[SOGGA11] ErPtBi intermetallic (F-43m): theoretical Eg = 0.00 eV
[HSE06] rubidium potassium silver telluride RbKAg2Te2 (P-3m1): theoretical Eg = 1.30 eV
[HSE06] Rb4Au4Se2TeS (Imm2), 6 GPa: theoretical Eg = 2.44 eV
[HSEsol] NiAu2 intermetallic (I4/mmm): theoretical Eg = 0.00 eV